Simulation summary

r²SCAN run on N₇Sc₄Y₃ [No. 8], (001) plane strained biaxially by -3%, remaining dimensions unchanged finished: calculated band gap = 0.27 eV